| formula | system | method | remark | real wavenumber along the path with the sheet held still [cm-1] |
|---|---|---|---|---|
| atomic neon (one atom) on free-standing pristine ML 1H-MoSe$_2$ | at the transition state for passing through | r2SCAN+rVV10 | within the noise | 34 |
| one He atom on free-standing monolayer 1H-WS2 with two S vacancies, one in each face and as close as they can be | at the transition state for passing through | r2SCAN+rVV10 | bonds of the sheet break open; within the noise | 61 |